At the r2SCAN level, chalcopyrite-type ZnSiP2 shows a V/N of 19 Å³/atom.

According to r2SCAN, a neutral H interstitial in tetragonal BeZnTe2 in P-4m2 (32-atom cell) has a calculated largest gap near EF of 0.751 eV and a calculated gap between the highest occupied and lowest unoccupied levels of 0.751 eV.

According to r2SCAN, Sc3Ru2In3 in P-62m has an average DOS within approximately ±0.4 eV of the Fermi level of 0.652 states/eV per atom.

At the PBEsol level, the tetragonal BaAu2GaAl(100) surface in P4/nmm (4.6 Å film) shows a surface energy γ of 0.8 J/m^2.